[r2SCAN] tetragonal TlIO4 (I4_1/a): square root of the per-axis mean-square displacement (MSD) of Tl at 0 K = 0.045 Å, square root of the per-axis mean-square displacement (MSD) of I at 0 K = 0.042 Å, square root of the per-axis mean-square displacement (MSD) of O at 0 K = 0.075 Å
[r2SCAN] orthorhombic Pb(OH)Cl (Pnma): square root of the per-axis mean-square displacement (MSD) of Pb at 0 K = 0.043 Å, square root of the per-axis mean-square displacement (MSD) of O at 0 K = 0.066 Å, square root of the per-axis mean-square displacement (MSD) of H at 0 K = 0.155 Å, square root of the per-axis mean-square displacement (MSD) of Cl at 0 K = 0.068 Å
[r2SCAN] monoclinic Sr6AlIr2O12 (C2/m): square root of the per-axis mean-square displacement (MSD) of Sr at 0 K = 0.039 Å, square root of the per-axis mean-square displacement (MSD) of Al at 0 K = 0.044 Å, square root of the per-axis mean-square displacement (MSD) of Ir at 0 K = 0.024 Å, square root of the per-axis mean-square displacement (MSD) of O at 0 K = 0.059 Å
[r2SCAN] enargite Cu3AsS4: square root of the per-axis mean-square displacement (MSD) of Cu at 0 K = 0.052 Å, square root of the per-axis mean-square displacement (MSD) of As at 0 K = 0.040 Å, square root of the per-axis mean-square displacement (MSD) of S at 0 K = 0.050 Å
[r2SCAN] LaMgCuP2 (P3m1): square root of the per-axis mean-square displacement (MSD) of La at 0 K = 0.035 Å, square root of the per-axis mean-square displacement (MSD) of Mg at 0 K = 0.056 Å, square root of the per-axis mean-square displacement (MSD) of Cu at 0 K = 0.054 Å, square root of the per-axis mean-square displacement (MSD) of P at 0 K = 0.050 Å
[r2SCAN] Rb2LiPO4 (Cmc21): square root of the per-axis mean-square displacement (MSD) of Rb at 0 K = 0.051 Å, square root of the per-axis mean-square displacement (MSD) of Li at 0 K = 0.079 Å, square root of the per-axis mean-square displacement (MSD) of P at 0 K = 0.045 Å, square root of the per-axis mean-square displacement (MSD) of O at 0 K = 0.066 Å
[r2SCAN+rVV10] orthorhombic CsCuO (Cmcm): square root of the per-axis mean-square displacement (MSD) of Cs at 0 K = 0.051 Å, square root of the per-axis mean-square displacement (MSD) of Cu at 0 K = 0.051 Å, square root of the per-axis mean-square displacement (MSD) of O at 0 K = 0.068 Å
[r2SCAN+rVV10] smirnite (Bi2O2(TeO3)): square root of the per-axis mean-square displacement (MSD) of Bi at 0 K = 0.033 Å, square root of the per-axis mean-square displacement (MSD) of Te at 0 K = 0.036 Å, square root of the per-axis mean-square displacement (MSD) of O at 0 K = 0.068 Å
[r2SCAN+U+rVV10] trigonal CsW3Cl9 (P-3): square root of the per-axis mean-square displacement (MSD) of Cs at 0 K = 0.050 Å, square root of the per-axis mean-square displacement (MSD) of W at 0 K = 0.034 Å, square root of the per-axis mean-square displacement (MSD) of Cl at 0 K = 0.057 Å
[r2SCAN] orthorhombic Na2CoSe2 (Ibam): square root of the per-axis mean-square displacement (MSD) of Na at 0 K = 0.077 Å, square root of the per-axis mean-square displacement (MSD) of Co at 0 K = 0.049 Å, square root of the per-axis mean-square displacement (MSD) of Se at 0 K = 0.049 Å
[r2SCAN] orthorhombic Ag2MgGeS4 (Pmn2_1): square root of the per-axis mean-square displacement (MSD) of Ag at 0 K = 0.055 Å, square root of the per-axis mean-square displacement (MSD) of Mg at 0 K = 0.063 Å, square root of the per-axis mean-square displacement (MSD) of Ge at 0 K = 0.043 Å, square root of the per-axis mean-square displacement (MSD) of S at 0 K = 0.055 Å
[r2SCAN+U] rhombohedral K6Na2MnW6O24·12H2O (R-3m): square root of the per-axis mean-square displacement (MSD) of K at 0 K = 0.064 Å, square root of the per-axis mean-square displacement (MSD) of Na at 0 K = 0.069 Å, square root of the per-axis mean-square displacement (MSD) of Mn at 0 K = 0.038 Å, square root of the per-axis mean-square displacement (MSD) of W at 0 K = 0.033 Å, square root of the per-axis mean-square displacement (MSD) of O at 0 K = 0.067 Å, square root of the per-axis mean-square displacement (MSD) of H at 0 K = 0.144 Å
[r2SCAN+U] BaMn2V2O8 (I41/acd): square root of the per-axis mean-square displacement (MSD) of Ba at 0 K = 0.040 Å, square root of the per-axis mean-square displacement (MSD) of Mn at 0 K = 0.044 Å, square root of the per-axis mean-square displacement (MSD) of V at 0 K = 0.039 Å, square root of the per-axis mean-square displacement (MSD) of O at 0 K = 0.061 Å
[r2SCAN+rVV10] monoclinic Al2Te5 (C2/m): square root of the per-axis mean-square displacement (MSD) of Al at 0 K = 0.057 Å, square root of the per-axis mean-square displacement (MSD) of Te at 0 K = 0.043 Å
[r2SCAN] monoclinic Mg2ZnN2 (C2/m): square root of the per-axis mean-square displacement (MSD) of Mg at 0 K = 0.052 Å, square root of the per-axis mean-square displacement (MSD) of Zn at 0 K = 0.044 Å, square root of the per-axis mean-square displacement (MSD) of N at 0 K = 0.055 Å
[r2SCAN] orthorhombic HfO2 (Pbca): square root of the per-axis mean-square displacement (MSD) of Hf at 0 K = 0.026 Å, square root of the per-axis mean-square displacement (MSD) of O at 0 K = 0.052 Å
[r2SCAN] monoclinic ZrSi2O6 (C2/c): square root of the per-axis mean-square displacement (MSD) of Zr at 0 K = 0.033 Å, square root of the per-axis mean-square displacement (MSD) of Si at 0 K = 0.041 Å, square root of the per-axis mean-square displacement (MSD) of O at 0 K = 0.057 Å
[r2SCAN+rVV10] Tl2SiS3 (P-1): square root of the per-axis mean-square displacement (MSD) of Tl at 0 K = 0.048 Å, square root of the per-axis mean-square displacement (MSD) of Si at 0 K = 0.052 Å, square root of the per-axis mean-square displacement (MSD) of S at 0 K = 0.061 Å
[r2SCAN+rVV10] monoclinic Ag2In2SeS3 (C2): square root of the per-axis mean-square displacement (MSD) of Ag at 0 K = 0.058 Å, square root of the per-axis mean-square displacement (MSD) of In at 0 K = 0.044 Å, square root of the per-axis mean-square displacement (MSD) of Se at 0 K = 0.047 Å, square root of the per-axis mean-square displacement (MSD) of S at 0 K = 0.055 Å
[r2SCAN+rVV10] monoclinic Cd2ZrF8·6H2O (C2/c): square root of the per-axis mean-square displacement (MSD) of Cd at 0 K = 0.042 Å, square root of the per-axis mean-square displacement (MSD) of Zr at 0 K = 0.036 Å, square root of the per-axis mean-square displacement (MSD) of O at 0 K = 0.070 Å, square root of the per-axis mean-square displacement (MSD) of H at 0 K = 0.136 Å, square root of the per-axis mean-square displacement (MSD) of F at 0 K = 0.067 Å
[r2SCAN] cubic Zn4Be3Si3O12S (P-43n): square root of the per-axis mean-square displacement (MSD) of Zn at 0 K = 0.042 Å, square root of the per-axis mean-square displacement (MSD) of Be at 0 K = 0.058 Å, square root of the per-axis mean-square displacement (MSD) of Si at 0 K = 0.040 Å, square root of the per-axis mean-square displacement (MSD) of O at 0 K = 0.054 Å, square root of the per-axis mean-square displacement (MSD) of S at 0 K = 0.048 Å
[r2SCAN+rVV10] AgGa2AsSe2 (I-4m2): square root of the per-axis mean-square displacement (MSD) of Ag at 0 K = 0.057 Å, square root of the per-axis mean-square displacement (MSD) of Ga at 0 K = 0.044 Å, square root of the per-axis mean-square displacement (MSD) of As at 0 K = 0.041 Å, square root of the per-axis mean-square displacement (MSD) of Se at 0 K = 0.045 Å
[r2SCAN] RbAsF6 (R-3): square root of the per-axis mean-square displacement (MSD) of Rb at 0 K = 0.055 Å, square root of the per-axis mean-square displacement (MSD) of As at 0 K = 0.045 Å, square root of the per-axis mean-square displacement (MSD) of F at 0 K = 0.074 Å
[r2SCAN] trigonal SrAg2S2 (P-3m1): square root of the per-axis mean-square displacement (MSD) of Ag at 0 K = 0.052 Å, square root of the per-axis mean-square displacement (MSD) of Sr at 0 K = 0.043 Å, square root of the per-axis mean-square displacement (MSD) of S at 0 K = 0.053 Å